Calculated properties

| compound | system | theory | remark | result |
|---|---|---|---|---|
| 0°-aligned MoS2 homobilayer with a lateral offset midway between those of AbA BcB and AbA CaC stacking | at -1% biaxial strain, sites lettered from the bottom, anions in capitals | rev-vdW-DF2 | not checked against measurements; sensitive to the choice of valence shells | relative stacking energy (AbA BcB set to zero) 15.57 meV per unit cell; interlayer distance between facing atomic planes 3.152 Å |
| a bilayer of MoSSe (Se-Mo-S from the bottom) on WSe2 with its upper layer shifted 7/12 of the cell's long diagonal from AbA AbA stacking | sites lettered from the bottom, anions in capitals, strained to a common lattice, AbA BcB is at 1/3 | r2SCAN+rVV10 | not checked against measurements | relative stacking energy (AbA BcB set to zero) 8.34 meV per unit cell; interlayer distance between facing atomic planes 3.355 Å; potential step ΔV (upper minus lower vacuum) -732.7 mV |